According to DFT-PBE, MoWSi$_4$ (Cmmm, orthorhombic) (under biaxial strain of +3% in the (100) plane, other dimensions fixed) has a calculated band gap of 0.0 eV.